Relaxed structures from a DFT study of interstitial Li at the Ga core of the 30° Shockley partial in GaP (F-43m)

They can include metastable forms and reference structures, such as a clean host or a free molecule. Learned potentials proposed many of the starting structures, and made any amorphous part.

The defect in the dipole's cell (Ga288LiP288, charge +1), relaxed in r2SCAN:
577
Lattice="20.6184 -18.908 0.9328 19.5518 18.908 -0.8187 0 0 15.4207" pbc="T T T"
P 12.017 9.046 -0.343
Ga 27.62 9.833 -0.273
P 16.534 5.897 -0.173
Ga 25.437 6.678 -0.194
P 18.741 9.034 -0.154
P 25.411 9.033 -0.198
Ga 14.263 9.82 -0.222
P 14.29 12.188 -0.196
P 21.068 2.744 -0.066
Ga 16.597 3.541 -0.11
Ga 23.281 3.535 -0.09
P 23.221 5.891 -0.143
Ga 18.765 6.676 -0.142
Ga 20.968 9.817 -0.148
P 20.97 12.177 -0.114
Ga 16.534 12.968 -0.123
Ga 23.191 12.961 -0.141
P 23.213 15.32 -0.069
Ga 21.177 0.387 0.045
P 16.597 15.331 -0.038
Ga 18.84 16.134 -0.014
P 12.472 -0.44 0.143
Ga 14.627 0.398 0.054
Ga 25.818 -2.753 0.236
Ga 12.494 -2.806 0.28
P 28.171 -6.667 0.388
P 30.432 -3.434 0.382
Ga 10.317 -6.057 0.454
Ga 30.414 -5.848 0.473
P 10.347 -3.742 0.459
P 8.07 -6.735 0.574
Ga 5.865 -2.788 0.691
Ga 32.74 -2.736 0.841
P 5.908 -0.41 0.826
Ga 3.761 0.426 0.932
P 39.645 -0.405 1.065
Ga 37.445 0.403 1.124
P 32.885 -0.361 1.235
P 4.06 2.775 1.159
Ga 6.331 3.544 1.222
P 6.386 5.907 1.321
Ga 33.171 3.616 1.444
P 33.203 5.96 1.48
Ga 8.64 6.661 1.502
P 9.215 -0.6 1.619
P 10.986 2.698 1.627
P 30.958 2.896 1.613
Ga 28.757 6.735 1.614
P 28.744 9.079 1.634
Ga 10.895 9.858 1.558
Ga 13.214 3.531 1.734
P 13.162 5.894 1.659
P 26.559 5.907 1.725
Ga 15.401 6.677 1.74
P 15.387 9.04 1.719
Ga 24.3 9.814 1.739
P 17.723 2.748 1.841
P 24.402 2.75 1.84
Ga 26.606 3.548 1.779
P 19.884 5.89 1.794
Ga 22.106 6.674 1.785
P 22.08 9.032 1.775
Ga 17.624 9.82 1.771
P 17.64 12.182 1.806
P 24.296 12.171 1.768
Ga 19.871 12.97 1.824
P 28.909 -0.384 1.869
Ga 24.523 0.394 1.943
Ga 19.946 3.533 1.851
P 19.921 15.332 1.906
Ga 22.148 16.132 1.887
P 15.65 -0.398 2.035
P 22.318 -0.403 1.975
Ga 11.306 0.375 1.997
Ga 17.86 0.394 1.992
P 18.014 -16.138 2.125
Ga 20.239 -15.34 2.093
P 20.232 -3.543 2.109
Ga 15.778 -2.756 2.135
Ga 22.454 -2.76 2.112
P 20.299 -12.98 2.167
Ga 15.869 -12.176 2.224
Ga 22.531 -12.195 2.178
P 15.869 -9.822 2.248
P 22.552 -9.833 2.205
Ga 24.788 -9.052 2.248
Ga 18.09 -9.041 2.206
P 18.068 -6.683 2.189
P 24.78 -6.688 2.221
Ga 20.291 -5.901 2.174
P 13.573 -3.559 2.224
P 26.975 -3.535 2.2
Ga 29.205 -2.718 2.249
Ga 13.613 -5.919 2.266
Ga 27.016 -5.9 2.292
Ga 9.191 -2.888 2.311
Ga 30.954 0.669 2.347
P 29.28 -9.864 2.393
Ga 11.419 -9.071 2.374
P 11.405 -6.722 2.402
P 31.535 -6.663 2.442
Ga 6.958 -5.958 2.515
P 6.975 -3.607 2.565
Ga 7.215 0.392 2.633
Ga 33.791 -5.923 2.655
P 33.851 -3.558 2.756
Ga 36.116 -2.777 2.832
P 2.734 -0.407 2.865
Ga 0.538 0.406 2.922
P 36.332 -0.415 3.03
P 7.5 2.712 3.137
Ga 34.154 0.392 3.168
P 34.249 2.771 3.334
Ga 32.1 6.729 3.429
Ga 9.78 3.446 3.48
P 9.775 5.836 3.461
P 29.86 6.028 3.543
P 12.016 9.045 3.512
Ga 29.885 3.709 3.554
Ga 12.013 6.664 3.562
Ga 14.26 9.824 3.635
Ga 27.632 9.838 3.579
P 14.35 2.743 3.704
P 27.729 2.767 3.696
Ga 16.587 3.53 3.75
P 16.528 5.89 3.683
P 23.228 5.894 3.71
Ga 18.761 6.673 3.714
Ga 25.444 6.687 3.658
P 18.742 9.034 3.7
P 25.417 9.043 3.655
Ga 20.97 9.82 3.707
P 14.282 12.193 3.664
P 20.981 12.182 3.74
Ga 16.525 12.97 3.736
Ga 23.206 12.971 3.713
Ga 27.801 0.392 3.829
P 21.073 2.746 3.787
Ga 23.285 3.536 3.763
P 16.58 15.333 3.828
P 23.258 15.336 3.784
Ga 18.82 16.132 3.846
P 19.002 -0.4 3.912
P 25.612 -0.404 3.898
Ga 14.474 0.393 3.933
Ga 21.206 0.39 3.893
P 21.335 -16.135 4.015
Ga 23.574 -15.338 4.026
Ga 19.113 -2.757 4.028
P 12.231 -0.416 4.041
Ga 16.913 -15.34 4.07
P 16.964 -12.978 4.137
P 23.642 -12.978 4.109
Ga 19.188 -12.191 4.103
P 19.201 -9.829 4.13
Ga 21.429 -9.047 4.129
P 21.412 -6.686 4.11
Ga 16.954 -5.904 4.119
Ga 23.643 -5.908 4.134
P 16.901 -3.546 4.058
P 23.589 -3.548 4.061
Ga 12.441 -2.77 4.139
Ga 25.816 -2.755 4.095
Ga 25.885 -12.199 4.172
P 25.917 -9.832 4.189
Ga 14.761 -9.046 4.187
P 14.739 -6.693 4.178
P 28.173 -6.667 4.244
P 30.443 -3.445 4.242
P 12.548 -9.839 4.27
Ga 28.16 -9.048 4.295
Ga 10.261 -5.899 4.318
Ga 30.413 -5.838 4.335
P 10.223 -3.508 4.33
P 8.062 -6.717 4.429
Ga 5.937 -2.788 4.54
P 6.188 -0.42 4.636
Ga 32.731 -2.737 4.68
Ga 3.942 0.399 4.754
Ga 31.011 0.633 4.809
P 39.579 -0.406 4.934
Ga 37.383 0.404 5.006
P 4.091 2.761 5.004
P 33.059 -0.413 5.093
Ga 6.348 3.532 5.062
P 6.395 5.899 5.165
Ga 33.189 3.622 5.289
P 33.21 5.966 5.338
Ga 8.644 6.661 5.35
P 30.989 2.888 5.437
Ga 10.895 9.859 5.414
P 10.943 2.674 5.506
P 13.15 5.877 5.519
Ga 28.752 6.745 5.494
P 28.742 9.086 5.497
Ga 13.193 3.508 5.599
Ga 26.601 3.551 5.614
P 19.886 5.89 5.647
P 26.555 5.91 5.579
Ga 15.393 6.668 5.595
Ga 22.108 6.672 5.637
P 15.384 9.033 5.572
P 22.079 9.03 5.63
Ga 17.622 9.816 5.625
Ga 24.299 9.81 5.594
P 24.29 12.165 5.629
P 29.054 -0.346 5.729
P 17.728 2.748 5.693
P 24.398 2.75 5.695
Ga 19.95 3.533 5.703
P 17.641 12.179 5.657
Ga 19.872 12.969 5.675
Ga 22.154 16.137 5.727
P 15.671 -0.403 5.832
P 22.303 -0.404 5.842
Ga 17.875 0.393 5.813
Ga 24.503 0.392 5.814
P 19.927 15.332 5.751
P 18 -16.138 5.985
Ga 20.228 -15.338 5.951
P 20.294 -12.978 6.024
Ga 22.525 -12.188 6.034
P 18.067 -6.682 6.05
Ga 20.29 -5.902 6.032
P 13.576 -3.564 6.046
P 20.23 -3.543 5.969
Ga 15.78 -2.761 5.974
Ga 22.452 -2.76 5.969
Ga 11.176 0.366 6.046
Ga 15.873 -12.173 6.08
P 15.871 -9.819 6.108
P 22.551 -9.827 6.06
Ga 18.092 -9.04 6.064
Ga 24.788 -9.046 6.105
P 24.785 -6.681 6.076
Ga 13.618 -5.922 6.106
Ga 27.023 -5.888 6.145
P 26.994 -3.52 6.051
Ga 29.23 -2.687 6.09
P 29.282 -9.865 6.246
Ga 11.42 -9.074 6.197
P 11.408 -6.727 6.193
P 31.532 -6.666 6.299
Ga 6.952 -5.969 6.381
Ga 9.159 -2.886 6.379
Ga 33.783 -5.913 6.519
P 6.951 -3.622 6.459
P 33.83 -3.547 6.619
Ga 36.093 -2.766 6.698
P 2.764 -0.399 6.654
Ga 0.56 0.406 6.729
Ga 7.084 0.41 6.687
P 36.275 -0.402 6.931
P 7.462 2.739 7.014
P 9.157 -0.594 7.065
Ga 34.074 0.428 7.062
P 34.241 2.791 7.199
Ga 9.757 3.465 7.349
P 9.767 5.848 7.318
Ga 32.091 6.735 7.284
Ga 29.886 3.609 7.391
P 29.873 5.962 7.39
Ga 12.01 6.666 7.417
P 12.016 9.045 7.366
Ga 27.62 9.834 7.438
P 27.707 2.78 7.543
P 16.534 5.897 7.537
Ga 25.437 6.677 7.515
P 25.411 9.033 7.512
Ga 14.261 9.822 7.488
P 14.288 12.189 7.514
Ga 27.864 0.43 7.616
P 14.373 2.744 7.556
P 21.069 2.744 7.644
Ga 16.597 3.541 7.601
Ga 23.283 3.534 7.618
P 23.222 5.891 7.567
Ga 18.765 6.676 7.568
P 18.741 9.035 7.556
Ga 20.968 9.817 7.562
P 20.971 12.176 7.596
Ga 16.531 12.969 7.587
Ga 23.191 12.961 7.569
P 23.214 15.32 7.641
P 25.66 -0.393 7.729
P 16.594 15.331 7.672
Ga 18.837 16.134 7.697
P 18.967 -0.398 7.774
Ga 14.627 0.399 7.764
Ga 21.18 0.387 7.754
P 21.341 -16.137 7.861
Ga 16.909 -15.338 7.933
Ga 23.582 -15.342 7.869
P 16.885 -3.541 7.916
P 23.595 -3.543 7.913
Ga 19.101 -2.755 7.883
Ga 25.823 -2.747 7.938
P 12.472 -0.44 7.853
P 16.964 -12.977 7.995
P 23.645 -12.981 7.955
Ga 19.188 -12.19 7.961
Ga 25.89 -12.209 8.02
P 19.204 -9.83 7.986
P 25.917 -9.839 8.042
Ga 14.75 -9.044 8.043
Ga 21.431 -9.046 7.985
P 14.725 -6.687 8.036
P 21.416 -6.685 7.965
Ga 16.943 -5.9 7.975
Ga 23.647 -5.904 7.987
Ga 12.494 -2.806 7.99
P 12.528 -9.819 8.127
Ga 28.159 -9.053 8.148
P 28.168 -6.672 8.099
P 30.428 -3.451 8.097
Ga 10.317 -6.056 8.164
Ga 30.407 -5.841 8.19
P 10.347 -3.742 8.17
P 8.07 -6.734 8.284
Ga 5.865 -2.788 8.401
Ga 32.695 -2.708 8.539
P 5.908 -0.411 8.536
Ga 3.76 0.426 8.642
P 39.643 -0.405 8.776
Ga 37.442 0.4 8.836
P 32.875 -0.36 8.946
P 4.06 2.774 8.869
Ga 6.33 3.543 8.932
P 6.385 5.906 9.031
Ga 33.17 3.611 9.156
P 33.203 5.958 9.191
Ga 8.64 6.661 9.212
P 9.215 -0.6 9.329
P 10.986 2.698 9.337
P 30.955 2.897 9.321
Ga 28.757 6.738 9.325
P 28.744 9.081 9.345
Ga 10.895 9.855 9.269
Ga 13.214 3.531 9.444
P 13.162 5.893 9.37
P 26.558 5.909 9.435
Ga 15.401 6.677 9.45
P 15.387 9.039 9.428
Ga 24.3 9.814 9.449
Ga 26.607 3.551 9.482
P 19.884 5.89 9.504
Ga 22.107 6.674 9.494
P 22.08 9.032 9.485
Ga 17.624 9.82 9.481
P 17.64 12.182 9.515
P 24.296 12.171 9.478
Ga 19.871 12.97 9.534
P 28.889 -0.394 9.581
Ga 24.529 0.393 9.645
P 17.723 2.748 9.551
P 24.403 2.75 9.55
Ga 19.946 3.532 9.56
P 19.921 15.331 9.615
Ga 22.148 16.132 9.597
P 15.65 -0.398 9.745
P 22.322 -0.403 9.684
Ga 11.306 0.375 9.707
Ga 17.861 0.394 9.702
P 18.013 -16.14 9.836
Ga 20.237 -15.341 9.804
P 20.232 -3.543 9.818
Ga 15.778 -2.756 9.845
Ga 22.453 -2.759 9.819
P 20.298 -12.981 9.878
Ga 15.867 -12.177 9.935
Ga 22.529 -12.196 9.888
P 22.55 -9.834 9.915
Ga 18.09 -9.041 9.916
P 18.068 -6.683 9.9
P 24.777 -6.69 9.931
Ga 20.29 -5.901 9.883
P 13.573 -3.559 9.935
P 26.97 -3.538 9.907
Ga 29.199 -2.717 9.942
Ga 30.939 0.633 9.903
P 15.869 -9.822 9.958
Ga 24.786 -9.054 9.958
Ga 13.613 -5.918 9.976
Ga 27.012 -5.902 9.998
Ga 9.191 -2.888 10.021
P 29.28 -9.865 10.103
Ga 11.42 -9.07 10.085
P 11.405 -6.721 10.113
P 31.535 -6.67 10.15
Ga 6.958 -5.958 10.225
P 6.976 -3.606 10.276
Ga 7.215 0.392 10.343
Ga 33.788 -5.917 10.363
P 33.842 -3.551 10.447
Ga 36.109 -2.778 10.54
P 2.735 -0.407 10.575
Ga 0.539 0.406 10.631
P 36.335 -0.418 10.747
Ga 34.145 0.367 10.846
P 7.5 2.711 10.847
P 34.248 2.755 11.043
Ga 32.1 6.728 11.138
Ga 9.78 3.445 11.19
P 9.775 5.836 11.171
P 12.017 9.043 11.223
Ga 29.887 3.709 11.26
P 29.86 6.028 11.252
Ga 12.014 6.662 11.273
Ga 14.26 9.824 11.344
Ga 27.632 9.838 11.291
P 14.35 2.743 11.414
P 27.726 2.777 11.407
P 16.528 5.89 11.393
P 23.228 5.894 11.42
Ga 18.761 6.673 11.424
Ga 25.443 6.688 11.368
P 18.742 9.034 11.41
P 25.417 9.043 11.366
Ga 20.97 9.819 11.417
P 14.283 12.193 11.369
P 20.982 12.182 11.45
Ga 16.526 12.968 11.445
Ga 23.206 12.971 11.423
Ga 27.784 0.407 11.492
P 21.073 2.746 11.497
Ga 16.587 3.53 11.46
Ga 23.284 3.536 11.471
P 16.582 15.33 11.534
P 23.259 15.336 11.494
P 19.002 -0.4 11.621
P 25.606 -0.403 11.614
Ga 14.474 0.393 11.643
Ga 21.206 0.39 11.601
Ga 18.821 16.131 11.555
P 21.335 -16.136 11.725
Ga 23.574 -15.339 11.736
Ga 19.113 -2.757 11.737
Ga 16.907 -15.345 11.78
P 16.963 -12.981 11.847
P 23.642 -12.979 11.819
Ga 19.186 -12.193 11.813
P 19.2 -9.831 11.841
Ga 21.428 -9.048 11.839
P 21.411 -6.687 11.82
Ga 16.954 -5.904 11.829
Ga 23.641 -5.909 11.843
P 16.901 -3.546 11.769
P 23.583 -3.549 11.77
Ga 12.441 -2.77 11.85
Ga 25.808 -2.756 11.794
P 12.231 -0.416 11.751
Ga 25.885 -12.2 11.882
P 25.916 -9.833 11.899
Ga 14.761 -9.047 11.897
P 14.739 -6.693 11.888
P 30.442 -3.451 11.94
P 12.548 -9.84 11.981
Ga 28.16 -9.051 12.003
P 28.171 -6.67 11.951
Ga 10.261 -5.899 12.028
Ga 30.412 -5.845 12.038
P 10.223 -3.508 12.04
P 8.062 -6.716 12.14
Ga 5.937 -2.788 12.251
P 6.188 -0.42 12.346
Ga 32.735 -2.744 12.379
Ga 31.004 0.646 12.377
Ga 3.942 0.399 12.464
P 39.584 -0.407 12.645
Ga 37.389 0.404 12.712
P 4.091 2.761 12.715
P 33.041 -0.415 12.804
Ga 6.349 3.532 12.773
P 6.396 5.9 12.875
Ga 33.187 3.614 12.991
P 33.209 5.959 13.047
P 30.986 2.872 13.14
Ga 8.645 6.661 13.06
Ga 10.896 9.857 13.124
P 10.943 2.674 13.217
P 13.151 5.877 13.229
Ga 28.753 6.742 13.204
P 28.742 9.084 13.209
Ga 13.193 3.507 13.309
Ga 26.595 3.555 13.323
P 26.554 5.912 13.29
Ga 15.394 6.668 13.305
Ga 22.108 6.672 13.348
P 15.384 9.033 13.281
P 22.079 9.03 13.34
Ga 17.622 9.815 13.335
Ga 24.298 9.81 13.305
P 24.29 12.165 13.339
P 29.037 -0.351 13.426
P 17.728 2.748 13.403
P 24.394 2.751 13.406
Ga 19.949 3.533 13.414
P 19.885 5.89 13.357
P 17.642 12.178 13.367
Ga 19.873 12.969 13.385
Ga 22.155 16.137 13.437
P 15.671 -0.403 13.542
Ga 17.875 0.393 13.523
Ga 24.495 0.395 13.523
P 19.927 15.331 13.46
P 22.298 -0.405 13.554
P 18 -16.138 13.694
Ga 20.228 -15.339 13.661
P 20.293 -12.979 13.734
Ga 22.525 -12.189 13.745
Ga 20.289 -5.903 13.743
P 20.229 -3.544 13.68
Ga 15.78 -2.761 13.684
Ga 22.45 -2.761 13.679
Ga 15.871 -12.175 13.789
P 15.87 -9.821 13.818
P 22.55 -9.828 13.77
Ga 18.091 -9.041 13.774
Ga 24.787 -9.05 13.815
P 18.066 -6.683 13.76
P 24.782 -6.685 13.786
Ga 13.618 -5.922 13.816
P 13.576 -3.565 13.756
P 26.971 -3.531 13.759
Ga 29.194 -2.716 13.762
Ga 11.176 0.366 13.757
Ga 11.42 -9.074 13.907
P 11.408 -6.727 13.904
Ga 27.02 -5.9 13.852
P 29.282 -9.864 13.956
P 31.536 -6.666 14.004
Ga 6.951 -5.969 14.092
Ga 9.159 -2.885 14.089
Ga 33.79 -5.919 14.226
P 6.951 -3.622 14.17
P 33.84 -3.552 14.321
Ga 36.103 -2.771 14.405
P 2.766 -0.399 14.365
Ga 0.564 0.407 14.439
Ga 7.084 0.411 14.398
P 36.284 -0.406 14.637
P 7.462 2.74 14.725
P 9.157 -0.594 14.776
Ga 34.093 0.432 14.756
P 34.241 2.792 14.907
P 9.767 5.849 15.029
Ga 32.091 6.733 14.991
Ga 9.757 3.465 15.06
Ga 29.887 3.6 15.096
P 29.874 5.954 15.1
Ga 12.01 6.666 15.128
Li 30.783 -0.529 15.233
Ga 27.828 0.435 15.33
P 14.373 2.743 15.267
P 27.703 2.782 15.252
P 25.644 -0.401 15.443
P 18.964 -0.399 15.485
P 21.343 -16.136 15.57
Ga 16.911 -15.337 15.641
Ga 23.583 -15.341 15.579
P 16.884 -3.542 15.626
P 23.592 -3.545 15.625
Ga 19.1 -2.755 15.594
P 16.964 -12.976 15.704
P 23.646 -12.98 15.665
Ga 19.188 -12.19 15.671
Ga 25.891 -12.208 15.73
P 19.203 -9.83 15.697
Ga 21.431 -9.047 15.696
P 14.724 -6.688 15.746
P 21.416 -6.686 15.676
Ga 16.943 -5.901 15.686
Ga 23.646 -5.906 15.699
P 12.527 -9.821 15.836
P 25.919 -9.837 15.752
Ga 14.749 -9.045 15.753
Ga 28.162 -9.051 15.858
